1. La3AsS3 (C2): DFT-HSE06 calculated VBM–CBM gap 1.27 eV
2. TlHfSe2 (P-3m1): r²SCAN+rVV10 calculated VBM–CBM gap 0.00 eV